Calculated properties

[LAK with a full core hole on r2SCAN geometries] InGaZnO4 in the amorphous state, O atom (of a hydroxyl; neighbours Ga at 2.02 Å (which has 5 O), Zn at 2.02 Å (5 O), Ga at 2.08 Å (5 O); H at 0.970 Å; 0.97 Å from the defect) at interstitial H (charge +1; as a hydroxyl; nearest metals Ga at 2.4 Å, Ga at 2.7 Å, Zn at 2.7 Å, Ga at 2.8 Å and Ga at 3.2 Å) (remark: such values missed their lab check; a learned potential made the glass; includes a lasting rearrangement of the glass): chemical shift of the O K absorption edge onset vs. the same atom with the defect absent = 1.36 eV, E_centroid(with defect) − E_centroid(without defect) for the same atom's O K-edge absorption = 0.87 eV